PBEsol gives SnPb5SiO8 (Imm2) (remark: doubtful: the cell and its end members may not have kept one structure) a mixing enthalpy with respect to F-43m Sn6SiO8 and F-43m Pb6SiO8 of -5.985 meV/atom.